DFT (PBEsol) predicts that manganese platinum oxide (Mn3PtO) (P-4m2, no. 115) has a density of electronic states g(E) within roughly 0.4 eV on either side of the Fermi level of 0.959 states/eV per atom and a largest atomic spin magnetic moment of 3.106 Bohr magnetons.
LDA+SOC predicts that antiperovskite Fe3GaC (non-spin-polarized) has a density of electronic states g(E) within roughly 0.4 eV on either side of the Fermi level of 1.335 states/eV per atom.
DFT (LDA) gives molybdenum phosphide (MoP) (P63/mmc, no. 194) (P = 10 GPa) a density of electronic states g(E) within roughly 0.4 eV on either side of the Fermi level of 0.395 states/eV per atom.
revPBE predicts that TaVC2 (P-6) (on the lattice of TaNbC2) has a density of electronic states g(E) within roughly 0.4 eV on either side of the Fermi level of 0.609 states/eV per atom.
DFT (r2SCAN) gives NbZr2SiO8 (P-4m2, no. 115) (lattice fixed to that of NbZr2TiO8) (remark: doubtful) a density of electronic states g(E) within roughly 0.4 eV on either side of the Fermi level of 0.215 states/eV per atom.
SCAN gives tantalum titanium tin selenide (TaTi2SnSe8) (P2/m, no. 10) (+3.38% [100]/[010] shear strain) a density of electronic states g(E) within roughly 0.4 eV on either side of the Fermi level of 0.301 states/eV per atom.
DFT (PBEsol) predicts that chromium tungsten molybdenum nitride (Cr2WMoN4) (P3m1, no. 156) (biaxially strained by -3.6% in the (0001) plane, cell otherwise fixed) (remark: doubtful) has a density of electronic states g(E) within roughly 0.4 eV on either side of the Fermi level of 0.519 states/eV per atom, a total energy per atom referenced to zero strain of 69.26 meV atom⁻¹ and a half-trace of the in-plane stress tensor (compression negative) of -37.17 GPa.
LAK predicts that intermetallic Pt3In2 (P63/mmc, no. 194) (remark: doubtful) has a density of electronic states g(E) within roughly 0.4 eV on either side of the Fermi level of 0.232 states/eV per atom.